DFT results

With revTPSS, we obtain for Al2B5N6P (R3m, rhombohedral) (+1.5% biaxial strain in the (0001) plane) an average DOS within approximately ±0.4 eV of the Fermi level of 0.030 states/eV per atom.
Calculations on Sc3S4 (C2/m, monoclinic) with r2SCAN+SOC yield an average DOS within approximately ±0.4 eV of the Fermi level of 0.301 states/eV per atom.
With DFT (PBEsol), we obtain for CrRh2Sn (I4/mmm, tetragonal) (+1% uniaxial strain along [110]) an average DOS within approximately ±0.4 eV of the Fermi level of 0.579 states/eV per atom, an ω_max(Γ) of the simulation cell of 249.6 cm⁻¹, a largest single-site spin moment (m_max) of 2.733 μB, an E(ε) − E(0) of 1.222 meV atom⁻¹ and a uniaxial stress (tension positive) of 2.385 GPa.
With hybrid DFT (HSE06), we obtain for Y2Fe2BC (Imma, orthorhombic) an average DOS within approximately ±0.4 eV of the Fermi level of 0.413 states/eV per atom and an E_mix (ref. YFeB and YFeC, both P4/nmm) of 93.40 meV atom⁻¹.
With BEEF-vdW, we obtain for ordered GeS0.5Se1.5 (C2/m, monoclinic) an average DOS within approximately ±0.4 eV of the Fermi level of 0.254 states/eV per atom.
Calculations on Fe8Co2InSn (I4/mmm, tetragonal) with r2SCAN+rVV10 yield an average DOS within approximately ±0.4 eV of the Fermi level of 0.642 states/eV per atom, a near-EF spin polarization of -52.77 % and a largest single-site spin moment (m_max) of 2.938 μB.
Calculations on ordered TaGa0.5Al0.5 (C2, monoclinic) with DFT (r2SCAN) yield an average DOS within approximately ±0.4 eV of the Fermi level of 0.418 states/eV per atom and an ω_max(Γ) of the simulation cell of 361.8 cm⁻¹.
With DFT (r2SCAN), we obtain for ScInGeAl (P-1, triclinic) an average DOS within approximately ±0.4 eV of the Fermi level of 0.374 states/eV per atom and an ω_max(Γ) of the simulation cell of 274.8 cm⁻¹.
With DFT-LDA, we obtain for Zn3CoN (P4/mmm) an average DOS within approximately ±0.4 eV of the Fermi level of 0.473 states/eV per atom, a near-EF spin polarization of -6.73 % and a largest single-site spin moment (m_max) of 0.392 μB.
Calculations on Hf8CuRuRh2 (I4/mmm) with hybrid DFT (HSE06) yield an average DOS within approximately ±0.4 eV of the Fermi level of 0.529 states/eV per atom.
With DFT-LDA, we obtain for Ga5AlN4As2 (P3m1) an average DOS within approximately ±0.4 eV of the Fermi level of 0.122 states/eV per atom.
With HSE03, we obtain for ordered Hf0.5Zr0.5CrMo (Imm2, orthorhombic) an average DOS within approximately ±0.4 eV of the Fermi level of 0.542 states/eV per atom, a G_Hill of 63.33 GPa, a modulus of elasticity (Hill average) of 172.1 GPa, an ω_max(Γ) of the simulation cell of 332.9 cm⁻¹, a Poisson's ratio (Voigt–Reuss–Hill average) of 0.359 and a longitudinal sound speed in the polycrystalline material of 5.474 km s⁻¹.
With rev-vdW-DF2, we obtain for InGaSb (P63/mmc, hexagonal) an average DOS within approximately ±0.4 eV of the Fermi level of 0.416 states/eV per atom and an ω_max(Γ) of the simulation cell of 120.5 cm⁻¹.
With LDA (VWN), we obtain for Hf2NbAu (P4/mmm) an average DOS within approximately ±0.4 eV of the Fermi level of 1.002 states/eV per atom.
Calculations on FeNi5Zn2C2 (I4/mmm, tetragonal) with hybrid DFT (HSE06) yield an average DOS within approximately ±0.4 eV of the Fermi level of 0.296 states/eV per atom.
With PBEsol+SOC, we obtain for V2Sn3S7Se3 (P3m1, trigonal) an average DOS within approximately ±0.4 eV of the Fermi level of 0.394 states/eV per atom, a largest single-site spin moment (m_max) of 1.256 μB and a magnitude of the largest atomic orbital magnetic moment of 0.022 μB.
With LDA+U, we obtain for MoGeO2 (C2/m) (remark: doubtful) an average DOS within approximately ±0.4 eV of the Fermi level of 0.414 states/eV per atom.
With LAK, we obtain for Sr2PdPtSn6 (Amm2) an average DOS within approximately ±0.4 eV of the Fermi level of 0.320 states/eV per atom.
With TM, we obtain for HfPd2 (Fmmm, orthorhombic) an average DOS within approximately ±0.4 eV of the Fermi level of 0.556 states/eV per atom.
With DFT (r2SCAN), we obtain for CoPt2Ni (C2/m, monoclinic) an average DOS within approximately ±0.4 eV of the Fermi level of 0.779 states/eV per atom, a near-EF spin polarization of -57.09 % and a largest single-site spin moment (m_max) of 2.212 μB.
Calculations on Mg3Cu3S4Te2 (P3m1, trigonal) (at 4 GPa) with rev-vdW-DF2 yield an average DOS within approximately ±0.4 eV of the Fermi level of 0.540 states/eV per atom.
With hybrid DFT (HSE06), we obtain for Ti6In2ON (Fm-3m) an average DOS within approximately ±0.4 eV of the Fermi level of 0.493 states/eV per atom, a near-EF spin polarization of 27.07 % and a largest single-site spin moment (m_max) of 0.799 μB.
With BLYP, we obtain for TiCrSe2 (P-31m, trigonal) (remark: doubtful) an average DOS within approximately ±0.4 eV of the Fermi level of 0.696 states/eV per atom, a near-EF spin polarization of -10.82 % and a largest single-site spin moment (m_max) of 3.377 μB.
Calculations on Ta2Nb4Mo5W (I4/mmm) with DFT (PBEsol) yield an average DOS within approximately ±0.4 eV of the Fermi level of 0.710 states/eV per atom, a G_Hill of 88.03 GPa, a modulus of elasticity (Hill average) of 235.4 GPa, an ω_max(Γ) of the simulation cell of 255.0 cm⁻¹, an E_mix (ref. TaNb2Mo3 and TaNb2W3, both P4/mmm) of -1.242 meV atom⁻¹ and a Poisson's ratio (Voigt–Reuss–Hill average) of 0.337.
With DFT (r2SCAN), we obtain for V2CN (P3m1) an average DOS within approximately ±0.4 eV of the Fermi level of 0.672 states/eV per atom.
With hybrid DFT (HSE06), we obtain for Ta3VC4 (Pm-3m, cubic) an average DOS within approximately ±0.4 eV of the Fermi level of 0.354 states/eV per atom, an ω_max(Γ) of the simulation cell of 672.7 cm⁻¹ and an E_mix (ref. TaC and VC, both Fm-3m) of 47.16 meV atom⁻¹.
Calculations on CdGe2Sn3Se6 (C2/m, monoclinic) with hybrid DFT (HSE06) yield an average DOS within approximately ±0.4 eV of the Fermi level of 0.076 states/eV per atom.
With HSE12s, we obtain for TiNb2Ni2Ru (I4/mmm, tetragonal) an average DOS within approximately ±0.4 eV of the Fermi level of 0.583 states/eV per atom.
With DFT-LDA, we obtain for ordered Ta0.5Nb0.5W4Mo (P-1, triclinic) an average DOS within approximately ±0.4 eV of the Fermi level of 0.435 states/eV per atom.
With r2SCAN+SOC, we obtain for ordered Ta0.5Nb0.5N (Fmmm, orthorhombic) an average DOS within approximately ±0.4 eV of the Fermi level of 0.615 states/eV per atom.
Calculations on Ag2InSn3 (Fmm2) with r2SCAN-L yield an average DOS within approximately ±0.4 eV of the Fermi level of 0.415 states/eV per atom.
Calculations on La3Zn3Si2Ge (R32, rhombohedral) with HSEsol yield an average DOS within approximately ±0.4 eV of the Fermi level of 0.515 states/eV per atom, an ω_max(Γ) of the simulation cell of 336.7 cm⁻¹ and an E_mix (ref. LaZnSi and LaZnGe, both P-6m2) of -0.499 meV atom⁻¹.